[PBE0-D3(BJ) on r2SCAN+rVV10 geometries] amorphous carbon-doped silicon oxide (SiCOH) with a methyl/Si molar ratio of two thirds (represented by Si27C18O45H54), one triplet O2 molecule, lowest-energy interstitial site of one cell, centre 3.13 Å from the nearest pristine host atom, shortest contact with the host O···H 2.70 Å (remark: not checked against measurements; the glass is a bond-switching model; the search can miss sites where the gas takes an electron or reacts): solution energy (from the free gas, negative if bound) = -0.22 eV
[optB88-vdW//r2SCAN+rVV10] non-crystalline HfO2 with 6.7 surface OH groups per square nanometer, reaction [C4H9S]* + Ru(tmm)(CO)3 → [C4H9S]Ru(tmm)(CO)2* + CO (Ru(tmm)(CO)3 = tricarbonyl(trimethylenemethane)ruthenium) at a full inhibitor layer of butanethiol (bound by BuSH + OH* → C4H9S* + H2O; 3.3 per nm²), lateral cell area: 1.19 nm² (remark: not checked against measurements; an unconfirmed saddle; one patch of a glass that a learned potential made): transition-state energy (relative to the separated reactants) = 0.76 eV, activation barrier (from the adsorbed state) = 1.60 eV